Computed values

| formula | system | functional | remark | A_iso(¹⁷⁷Hf) [MHz] | dipolar ¹⁷⁷Hf hyperfine coupling constant T (A∥ = a_iso + 2T) [MHz] |
|---|---|---|---|---|---|
| m-HfO2 | N replacing O next to Sn replacing Hf, charge 0, spin 1/2, on the O site with 3 Hf at a mean 2.08 Å, about C1 symmetry, nucleus: Hf with 6 O at 2.04 to 2.25 Å and 1 N at 2.19 Å, 2.19 Å from the atom with the most spin | r2SCAN on HSE06 geometries | this charge is never the stable one; the isotropic part lacks core polarization | -24.6 | -0.81 |